PBEsol + Boltzmann transport with electron-phonon scattering run on gamma''-NbNi₃ (remark: the same calculation in r2SCAN missed its lab check) finished: phonon-limited electrical resistivity along a at 295 K = 8.94 μΩ-cm, phonon-limited electrical resistivity along c at 295 K = 16.7 μΩ-cm, phonon-limited resistivity 3/Tr(σ) at 295 K = 10.6 μΩ-cm, carrier mean free path of the electrons at 295 K, as the ρλ product over the electron-phonon resistivity = 12.3 nm
r2SCAN + Boltzmann transport with electron-phonon scattering run on CsCl-type LiHg in Pm-3m (remark: this method missed its lab check) finished: phonon-limited electrical resistivity at 295 K = 10.2 μΩ-cm, carrier mean free path of the electrons at 295 K, as the ρλ product over the electron-phonon resistivity = 8.93 nm
r2SCAN + Boltzmann transport with electron-phonon scattering run on hexagonal RhTe in P6₃/mmc (remark: this method missed its lab check) finished: phonon-limited electrical resistivity along a at 295 K = 26.8 μΩ-cm, phonon-limited electrical resistivity along c at 295 K = 21.4 μΩ-cm, phonon-limited resistivity 3/Tr(σ) at 295 K = 24.7 μΩ-cm, carrier mean free path of the electrons at 295 K, as the ρλ product over the electron-phonon resistivity = 4.28 nm
RPBE + Boltzmann transport run on YPd2Si2 in I4/mmm (remark: the same calculation in r2SCAN missed its lab check) finished: phonon-limited electrical resistivity along a at 295 K = 22.7 μΩ-cm, phonon-limited electrical resistivity along c at 295 K = 9.33 μΩ-cm, average electrical resistivity over crystal directions at 295 K, phonon scattering only = 15.4 μΩ-cm
r2SCAN + Boltzmann transport with electron-phonon scattering run on cubic MgAg₂Zn in Fm-3m (remark: this method missed its lab check) finished: phonon-limited electrical resistivity at 295 K = 4.72 μΩ-cm, carrier mean free path of the electrons at 295 K, as the ρλ product over the electron-phonon resistivity = 18.7 nm
r2SCAN + SOC + Boltzmann transport run on Ta2Si in I4/mcm (remark: the same calculation in r2SCAN missed its lab check) finished: phonon-limited electrical resistivity along a at 295 K = 45.2 μΩ-cm, phonon-limited electrical resistivity along c at 295 K = 29.2 μΩ-cm, average electrical resistivity over crystal directions at 295 K, phonon scattering only = 38.3 μΩ-cm
r2SCAN + Boltzmann transport run on tetragonal CaCu₂Si₂ in I4/mmm (remark: this method missed its lab check) finished: phonon-limited electrical resistivity along a at 295 K = 9.51 μΩ-cm, phonon-limited electrical resistivity along c at 295 K = 6.82 μΩ-cm, average electrical resistivity over crystal directions at 295 K, phonon scattering only = 8.41 μΩ-cm
PBEsol + Boltzmann transport with electron-phonon scattering run on B2 PdCu (remark: the same calculation in r2SCAN missed its lab check) finished: phonon-limited electrical resistivity at 295 K = 4.39 μΩ-cm, carrier mean free path of the electrons at 295 K, as the ρλ product over the electron-phonon resistivity = 19.6 nm
PBEsol + Boltzmann transport with electron-phonon scattering run on L10 PdCd (remark: the same calculation in r2SCAN missed its lab check) finished: phonon-limited electrical resistivity along a at 295 K = 4.13 μΩ-cm, phonon-limited electrical resistivity along c at 295 K = 2.08 μΩ-cm, phonon-limited resistivity 3/Tr(σ) at 295 K = 3.10 μΩ-cm, carrier mean free path of the electrons at 295 K, as the ρλ product over the electron-phonon resistivity = 37.1 nm
RPBE + Boltzmann transport with electron-phonon scattering run on B2 MgAu in Pm-3m (remark: the same calculation in r2SCAN missed its lab check) finished: phonon-limited electrical resistivity at 295 K = 6.10 μΩ-cm, carrier mean free path of the electrons at 295 K, as the ρλ product over the electron-phonon resistivity = 14.9 nm
r2SCAN + Boltzmann transport run on L21 Ni₂HfAl (remark: this method missed its lab check; the mean free path is too short for Boltzmann transport to be reliable) finished: phonon-limited electrical resistivity at 295 K = 38.5 μΩ-cm, phonon-limited electrical resistivity at 373 K = 48.8 μΩ-cm, phonon-limited electrical resistivity at 673 K = 85.8 μΩ-cm
r2SCAN + SOC + Boltzmann transport run on D019 MoIr₃ (remark: the same calculation in r2SCAN missed its lab check) finished: phonon-limited electrical resistivity along a at 295 K = 17.7 μΩ-cm, phonon-limited electrical resistivity along c at 295 K = 16.5 μΩ-cm, average electrical resistivity over crystal directions at 295 K, phonon scattering only = 17.3 μΩ-cm
r2SCAN + Boltzmann transport with electron-phonon scattering run on cubic LiPtGa₂ in Fm-3m (remark: this method missed its lab check) finished: phonon-limited electrical resistivity at 295 K = 10.6 μΩ-cm, carrier mean free path of the electrons at 295 K, as the ρλ product over the electron-phonon resistivity = 10.4 nm
r2SCAN + Boltzmann transport run on FeB-type TiSi (remark: this method missed its lab check) finished: phonon-limited electrical resistivity along a at 295 K = 20.9 μΩ-cm, b-axis phonon-limited resistivity at 295 K = 20.2 μΩ-cm, phonon-limited electrical resistivity along c at 295 K = 20.3 μΩ-cm, average electrical resistivity over crystal directions at 295 K, phonon scattering only = 20.5 μΩ-cm
RPBE + Boltzmann transport with electron-phonon scattering run on hcp Sr in P63/mmc (remark: may not be converged) finished: phonon-limited electrical resistivity along a at 295 K = 12.9 μΩ-cm, phonon-limited electrical resistivity along c at 295 K = 11.6 μΩ-cm, phonon-limited resistivity 3/Tr(σ) at 295 K = 12.5 μΩ-cm, carrier mean free path of the electrons at 295 K, as the ρλ product over the electron-phonon resistivity = 25.2 nm
r2SCAN + Boltzmann transport with electron-phonon scattering run on Cu3Sn in P63/mmc (remark: this method missed its lab check) finished: phonon-limited electrical resistivity along a at 295 K = 7.54 μΩ-cm, phonon-limited electrical resistivity along c at 295 K = 6.34 μΩ-cm, phonon-limited resistivity 3/Tr(σ) at 295 K = 7.09 μΩ-cm, carrier mean free path of the electrons at 295 K, as the ρλ product over the electron-phonon resistivity = 13.9 nm